Formula & Symmetry & System & Method & Remark & Result \\
\hline
β-Si$_{3}$N$_{4}$ & #176 & Si-site Ta (Ta$_\text{Si}$), total magnetization (μB): 0 for q = +1, 1 for q = 0 & r2SCAN & - & mass-weighted lattice relaxation ΔQ between the +1 and 0 charge states 1.86 amu^½ Å; maximum ionic displacement between the +1 and 0 charge states 0.12 Å \\
amorphous SiO$_{2}$ bearing 4.1 OH groups per square nanometer & - & Si atom (in Cl4HOSi2; bonded to 3 Cl and Si) of the adsorbed product of the step O-Si(SiCl3)Cl2* + H2O → O-Si(SiCl3)Cl(OH)* + HCl (earlier: Si2Cl6 binds at O-H and loses Cl as HCl; SiCl3 = trichlorosilyl), coverage 0.69 × 10¹⁴ cm⁻² & r2SCAN ΔSCF on r2SCAN+rVV10 geometries & not checked against measurements; one small patch, and a learned potential made the glass; the surface is metastable, as it has a lower form; the product may have lower forms & Si 2p3/2 CLS vs. the Si site with 3 Cl and one Si as bonded neighbors in gas-phase Si$_{2}$Cl$_{6}$ -0.66 eV; initial-state contribution to the Si 2p3/2 core-level shift relative to Si bonded to 3 Cl and Si in gas-phase Si$_{2}$Cl$_{6}$ -0.17 eV; relaxation contribution to the Si 2p3/2 chemical shift, referenced to silicon bonded to 3 Cl and one Si in the free Si$_{2}$Cl$_{6}$ molecule -0.49 eV \\
pristine Mo(110) & - & MoO2Cl2 adsorbed on a full inhibitor layer of C6H6 (bound by C6H6 → C6H5* + ½ H2; 2.6 per nm²), less one molecule per cell,, supercell area of 1.54 nm² & transition-state theory on r2SCAN+rVV10 & not checked against measurements; with estimated vibrations & E$_{a}$(molecular desorption, 400 °C) in the Arrhenius rate law 5.50 eV; log₁₀ of the Arrhenius prefactor for desorption of the intact molecule, in s⁻¹, at 400 °C 18.2; log10 of the molecular desorption rate constant in s⁻¹ at 250 °C -34.8; log10 of the molecular desorption rate constant in s⁻¹ at 400 °C -23.0; log10 of the molecular desorption rate constant in s⁻¹ at 550 °C -15.5 \\
bare W(110) surface & - & C atom (bonded to 3 H and C; one of 2 alike) of intact adsorbed 3-hexyne, coverage 0.88 × 10¹⁴ cm⁻² & PBEsol ΔSCF on r2SCAN+rVV10 geometries & its lab check passed, but had no case like this & Fermi-referenced C 1s XPS binding energy calibrated to a single measured peak 284.77 eV \\
amorphous Ga-Zn oxide (Ga:Zn = 1:5) & - & Ga atom (bonded to 4 O at 1.83 to 1.90 Å) (the lower in coupling of 2 such), defect-free, quenched sample 2 & r2SCAN & such values missed their lab check; a learned potential made the glass; the sign means little, as η is near 1 & ⁷¹Ga C_Q -10.9 MHz; electric field gradient asymmetry parameter 0.90 \\
H-terminated Si(100)-(2×1), one H per dimer atom & - & etch step (*Si)2(*SiH)SiH + H2O(g) + H2O(g) → (*Si)2SiH(OH) + *SiH2 + H2O(g) (H2O breaking the Si-Si dimer bond, with a second H2O as the proton's relay), cell area 1.18 nm² & ωB97M-V//r2SCAN+rVV10 & not checked against measurements & total adsorption energy of both molecules before reaction, negative if bound -0.56 eV; energy of reaction between the separated reactants and the separated products -0.85 eV; energy of the separated products relative to the separated reactants, at the most favourable site found -0.87 eV; reaction energy before product desorption, relative to the separated reactants -1.17 eV; desorption energy (E$_{des}$) of the gas-phase product 0.32 eV \\
single gas-phase pair of neutral Ne and Cs atoms & - & μ < 0 if Cs is δ−, lowest-energy electronic solution found & scalar-relativistic r2SCAN & - & dipole at 3.25 Å internuclear separation -0.98 D \\
atomic O on the Cu(110) surface & - & 1.8 O atoms/nm², most stable site & rev-vdW-DF2 & this method missed its lab check on pure metals & adsorption energy E$_{ad}$ of oxygen with μ_O = E(H$_{2}$O) − E(H$_{2}$) (gas-phase molecules, E$_{ad}$ < 0 exothermic) 0.65 eV \\
rhodium thermal ALD on Rh(111), precursor RhH(CO)$_{4}$, second reactant O$_{2}$, third reactant CH$_{3}$OH & - & doses: 10 Pa for 2 s then 100 Pa for 10 s then 100 Pa for 10 s, with 5 s purges & a mean-field microkinetic model on rev-vdW-DF2 (worse than guessing on published processes) & this model missed its lab check; the model has no sink for the precursor's carbon, so any that stays limits growth; unlimited, CVD-like growth from an endless supply of gas, with solid C favoured & net Rh growth per cycle at 100 °C 8.2 atoms/nm²; net Rh growth per cycle at 200 °C 5200 atoms/nm²; net Rh growth per cycle at 300 °C 150000 atoms/nm²; net Rh growth per cycle at 400 °C 140000 atoms/nm² \\
AlN(0001) with 0.75 ML NH$_{2}$ + 0.25 ML NH$_{3}$ on the surface Al atoms & - & reaction N-H* + HfI4 → N-HfI3* + HI, supercell area of 1.00 nm² & HSE06-D3(BJ)//r2SCAN+rVV10 & r2SCAN+rVV10 missed its lab check on barriers; the polar slab has an unscreened field & activation energy E$_{a}$ referenced to the adsorbed state 0.54 eV; energy of the transition state with respect to the separated reactants -1.81 eV \\
bare Ru(0001) versus methylated amorphous SiO$_{2}$ (a model of SiOCH), with 2.8 Si-CH$_{3}$ and 1.4 OH per nm² & - & initial uptake of tricarbonyl(2,3-dimethylbutadiene)ruthenium after the inhibitor acetic acid (100 Pa; a layer with a one-molecule gap in each cell wherever it stays, which leaves SiOCH with none), partial pressure of the precursor: 10 Pa & transition-state theory on rev-vdW-DF2//r2SCAN+rVV10 (no better than guessing on published processes) & this method missed its lab check on sticking probabilities; first steps on ideal surfaces, not a film's selectivity; one patch of a glass that a learned potential made; the limits are for a further step that takes 1 s or no time; the slab may have a lower form; this approach missed its lab check on selectivity; uptake on Ru(0001) is rough; uptake on SiOCH may be too low & lower limit of log10 of the uptake-rate ratio Ru(0001)/SiOCH at 250 °C -11.9; lower limit of log10 of the uptake-rate ratio Ru(0001)/SiOCH at 350 °C -10.0; upper bound of log_10(r_Ru(0001)/r_SiOCH), r = uptake rate, at 250 °C -9.5; upper bound of log_10(r_Ru(0001)/r_SiOCH), r = uptake rate, at 350 °C -7.6 \\
InGaZnO$_{4}$ in the amorphous state & - & O atom (bonded to 2 In and 1 Ga; 2.78 Å from the defect) at interstitial H (charge -1; as H on metal; nearest metals Ga at 1.6 Å, In at 2.1 Å, In at 2.7 Å, Zn at 3.3 Å and In at 3.4 Å) & r2SCAN & not checked against measurements; a learned potential made the glass; usually not the lowest form at this charge; without the cell's charged background, about 0.2 eV higher per unit of positive charge; with the core hole its sign may differ & O 1s binding energy shift in the initial-state approximation, relative to the O mean in the pristine film -0.14 eV; O 1s binding energy shift in the initial-state approximation, relative to the same atom without the defect 0.02 eV \\
amorphous HfO$_{2}$ surface bearing 6.7 OH groups per nm² & - & reaction O-H* + HfCp2Me2 → O-Hf(C5H5)Me2* + CpH (HfCp2Me2 = bis(cyclopentadienyl)dimethylhafnium), supercell area of 1.19 nm² & ωB97M-V//r2SCAN+rVV10 & r2SCAN+rVV10 missed its lab check on barriers; one patch of a glass that a learned potential made & activation energy E$_{a}$ referenced to the adsorbed state 1.36 eV; energy of the transition state with respect to the separated reactants 0.05 eV \\
a-Ga-Zn-O (cation ratio Ga:Zn = 1:1) & - & O atom (neighbours Ga at 1.85 Å (which has 4 O), Zn at 2.01 Å (5 O), Zn at 2.04 Å (4 O), Zn at 2.07 Å (4 O); 2.53 Å from the defect) at interstitial H (charge 0; as H on metal; nearest metals Zn at 1.7 Å, Zn at 1.8 Å, Ga at 3.2 Å, Ga at 3.3 Å and Ga at 3.3 Å) & r2SCAN & a learned potential made the glass; the structure isn't a minimum in HSE06; this form is never the stable one in HSE06 & s-channel spin population in the atom's projector augmented-wave sphere 0.004 electrons; atomic p spin population (PAW sphere) 0.107 electrons \\
surface reaction CHCHCO* + O* ⟶ CCHCO* + OH* on the Ru(0001) slab & - & - & optB88-vdW//rev-vdW-DF2 & the same calculation in rev-vdW-DF2 missed its lab check & activation energy relative to the separately adsorbed reactants 1.60 eV \\
amorphous SiBCN with 8% H (modelled as Si28B24N54C8H10) & - & reaction B-N + HF → B-F + H-N of one molecule with one B-N bond, at one 1.46 Å bond picked as typical, with the attacked B bonded to 3 N, and the leaving N to 1 B and 2 Si at angles of 81° and 83° to the bond & PBE0-D3(BJ) on r2SCAN+rVV10 geometries & the glass is a bond-switching model; this glass's gap and easiest reactions may be those of defects & calculated E$_{LUMO}$ − E$_{HOMO}$ at Γ for the starting cell without the molecule 4.09 eV; calculated supercell band gap at Γ with the unreacted molecule nearby 4.10 eV; calculated E$_{g}$(Γ) of the product cell 4.46 eV \\
a-InGaZnO (In:Ga:Zn = 3:1:1) & - & Zn atom (bonded to 4 O at 1.88 to 2.02 Å), quenched structure 3, no defects & r2SCAN with semicore states & such values missed their lab check; a learned potential made the glass & C_Q(⁶⁷Zn) 20.4 MHz \\
Cu interstitial in hydrogenated amorphous silicon carbonitride (a-SiCN:H, 39 at.% H) & - & for q = 0, averaged over cells with only the lowest-energy site of each counted & PBEsol on r2SCAN geometries & not checked against measurements; the glass is a bond-switching model & incorporation energy with respect to bulk Cu 2.02 eV; solution energy (atomic Cu reference) -2.05 eV \\
amorphous In-Ga-Zn oxide (In:Ga:Zn = 10:1:1) & - & In atom (bonded to 5 O; 3.73 Å from the defect) at interstitial H (charge -1; as a hydroxyl; nearest metals In at 2.6 Å, Ga at 2.7 Å, In at 2.7 Å, In at 3.1 Å and Zn at 3.2 Å) & HSE06 on r2SCAN geometries & such values missed their lab check, which had only other elements; a learned potential made the glass; metals trap two of the electrons, and in HSE06 such forms are almost never as stable as charge +1; includes a lasting rearrangement of the glass & ¹¹⁵In NQCC (C_Q) -162 MHz \\
amorphous Al$_{2}$O$_{3}$ surface bearing 7.2 OH groups per nm² & - & reaction MoF6 → MoF5* + F* at a full inhibitor layer of (dimethylamino)trimethylsilane (bound by SiMe3(NMe2) + H* → SiC3H9* + C2H7N; 2.7 per nm²), 1.11 nm² slab cell, gas phase at 10 Pa & transition-state theory on optB88-vdW//r2SCAN+rVV10 & not checked against measurements; one patch of a glass that a learned potential made; the slab has a lower form; with estimated vibrations & common logarithm of the net per-site reaction rate in s⁻¹ at 250 °C, competition from other reactions ignored -19.7; common logarithm of the net per-site reaction rate in s⁻¹ at 400 °C, competition from other reactions ignored -15.6; common logarithm of the net per-site reaction rate in s⁻¹ at 550 °C, competition from other reactions ignored -13.3 \\
bilayer of a-La$_{2}$O$_{3}$ on top of a-SiO$_{2}$ & - & O atom (bonded to 2 Si at 1.64 to 1.66 Å and 1 La at 2.78 Å; 0.5 Å into the amorphous SiO2 from the interface) in a stack & PBEsol ΔSCF on HSE06 geometries & atoms' shifts narrowly missed their lab check; one small model of the interface; includes this model's interface dipole & ΔE$_{B}$(O 1s) referenced to the average line position inside the a-La$_{2}$O$_{3}$ layer 3.39 eV; initial-state component of the oxygen 1s chemical shift from the mean peak position inside the amorphous La$_{2}$O$_{3}$ 1.75 eV; final-state part of the O 1s CLS (vs. a-La$_{2}$O$_{3}$ interior mean) 1.64 eV \\
Al$_{2}$O$_{3}$/GaN(0001) interface with a nearby nitrogen vacancy & - & 6.1 Å deep in GaN from interface 2, the N-polar (000$\bar{1}$) face of GaN in contact with Al$_{2}$O$_{3}$, 4-fold Ga coordinated & TASK & one site in one model; a metastable level in HSE06; not converged with the cell's size; the same calculation in HSE06 missed its lab check & ε(+3/+2) − E$_{VBM}$, GaN 0.28 eV \\
wz-CoO(0001) with 5.7 bridging OH nm⁻², as a model of the native oxide on cobalt & - & HfCl4 adsorbed on a full inhibitor layer of butanethiol (bound by BuSH + OH* → C4H9S* + H2O; 5.7 per nm²), less one molecule per cell,, supercell area of 1.40 nm² & transition-state theory on optB88-vdW//r2SCAN+rVV10 & not checked against measurements; this method nearly closes the oxide's gap; with estimated vibrations & E$_{a}$(molecular desorption, 250 °C) in the Arrhenius rate law 0.79 eV; log10 of the molecular desorption rate constant in s⁻¹ at 150 °C 7.4; log10 of the molecular desorption rate constant in s⁻¹ at 250 °C 9.2; log10 of the molecular desorption rate constant in s⁻¹ at 350 °C 10.4 \\
Al+Ta co-substituted Hf$_{0.5}$Zr$_{0.5}$O$_{2}$ with the tetragonal P42/nmc structure (cation-site fractions: 3.12% Al, 3.12% Ta) & - & zero stress, one Hf$_{15}$Zr$_{15}$AlTaO$_{64}$ special quasirandom structure (SQS) & r2SCAN+rVV10 & - & ECN of Ta 5.9; average bond length of Ta 2.015 Å; ECN of O 3.1; average bond length of O 2.116 Å \\
a-InGaZnO (In:Ga:Zn = 4:1:1) & - & O atom (bonded to 2 In and 2 Zn; 2.89 Å from the defect) at interstitial H (charge +1; as a hydroxyl; nearest metals Zn at 2.2 Å, Zn at 2.3 Å, In at 2.7 Å, In at 2.7 Å and In at 2.8 Å) & HSE06 on r2SCAN geometries & such values missed their lab check; a learned potential made the glass; includes a lasting rearrangement of the glass & nuclear quadrupole coupling constant C_Q of ¹⁷O -2.91 MHz \\
Mo-substituted CoSi$_{2}$(111) (Si-terminated, one Si → Mo, site depth 6.1 Å) & - & - & BEEF-vdW on rescaled rev-vdW-DF2 geometries & the same calculation in rev-vdW-DF2 missed its lab check on pure metals; the thin clean slab is slightly more stable with its upper planes slid & substitution energy of Mo for Si relative to bulk Mo and bulk Si 0.57 eV \\
gas-phase protolysis Ru(EtCp)(dmpd) + HCl → Ru(EtCp)Cl + Hdmpd & - & Hdmpd: 2,4-dimethyl-1,3-pentadiene, dmpd: 2,4-dimethylpentadienyl & transition-state theory with Eckart tunneling on ωB97M-V//ωB97X-D3(BJ) & this method missed its lab check on rates & log10 of the ratio of reaction rate to collision rate at 100 °C in the high-pressure limit -11.4; log10 of the ratio of reaction rate to collision rate at 200 °C in the high-pressure limit -9.8; log10 of the ratio of reaction rate to collision rate at 300 °C in the high-pressure limit -8.9; log10 of the ratio of reaction rate to collision rate at 400 °C in the high-pressure limit -8.2 \\
bare W(110) vs. a-SiO$_{2}$ (4.1 OH/nm²) & - & initial uptake of isopropoxodimethylaluminium after the inhibitor acetic acid (100 Pa; a full layer wherever it stays), partial pressure of the precursor: 10 Pa & transition-state theory on r2SCAN+rVV10 (no better than guessing on published processes) & this method missed its lab check on sticking probabilities; first steps on ideal surfaces, not a film's selectivity; one patch of a glass that a learned potential made; the limits are for a further step that takes 1 s or no time; the reference surface relaxed to a lower form; the slab has a lower form; this approach missed its lab check on selectivity; uptake on SiO2 may be too low; uptake on W(110) is rough & lower limit of log10 of the uptake-rate ratio W(110)/SiO$_{2}$ at 150 °C -22.7; lower limit of log10 of the uptake-rate ratio W(110)/SiO$_{2}$ at 250 °C -19.0; upper bound of log_10(r_W(110)/r_SiO$_{2}$), r = uptake rate, at 150 °C 2.1; upper bound of log_10(r_W(110)/r_SiO$_{2}$), r = uptake rate, at 250 °C -7.8 \\
4H-SiC & P63mc & vanadium (V, which isn't a vacancy) on Si's site, on the quasi-cubic site of Si, net spin 0 μB at charge +1 and 1 μB at charge 0 & HISS & - & mass-weighted lattice relaxation ΔQ between the +1 and 0 charge states 0.63 amu^½ Å; maximum ionic displacement between the +1 and 0 charge states 0.06 Å \\
diffusion of the Si self-interstitial along the Σ5 (210)[001] symmetric tilt grain boundary in fluorite NiSi2 & - & - & PBEsol & not checked against measurements; the defect's lowest form includes an antisite, and might come apart & segregation energy relative to the same defect in bulk NiSi$_{2}$ (negative = favourable) -3.60 eV \\
MoSi$_{2}$ & #139 & Ge hopping between interstitial positions & optB86b-vdW on r2SCAN geometries & not checked against measurements; may not be converged with the cell's size; a lower, disordered structure isn't counted & transition-state solution energy of Ge, highest saddle, vs. elemental bulk Ge 6.47 eV \\
freestanding Hf$_{0.5}$Zr$_{0.5}$O$_{2}$ membrane with (110) faces and 2 cation layers, derived from the tetragonal P42/nmc polymorph & - & indices based on a 3.6 × 3.6 × 5.2 Å unit cell, layered Hf/Zr ordering, 2 adsorbed H$_{2}$O per face, 26 Å² surface cell & one-shot HSE06 on r2SCAN+rVV10 orbitals and geometries & this method missed its lab check; sensitive to the arrangement of H; the k-mesh can miss a band edge & ionisation potential from the bulk valence band maximum averaged over the two faces 6.62 eV \\